Within PBE+rVV10L, ordered ZnSn0.5Si0.5O3 (Cm) (remark: doubtful: it includes the strain energy of another functional's geometry) is found to have an energy of mixing from ZnSnO3 and ZnSiO3 in the C2/m structure of 67.75 meV/atom.